DFT results

Compound	Symmetry	System	Functional	Density of electronic states g(E) within roughly 0.2 eV on either side of the Fermi level [states/eV per atom]
W$_{7}$Mo$_{5}$	C2/m, no. 12	(100)-oriented surface, thickness t = 6.7 Å	hybrid DFT (HSE06)	0.612
YPt$_{2}$Ge	P6$_{3}$/mmc, no. 194	-	hybrid DFT (HSE06)	0.346
Zr$_{2}$Ru$_{3}$PdSi$_{3}$	Amm2, no. 38	(010)-oriented surface, thickness t = 21.7 Å	DFT (r2SCAN)	0.531
In2Au2Sn	P-3m1	(10-11) surface, 10.1 Å film	r2SCAN+SOC	0.403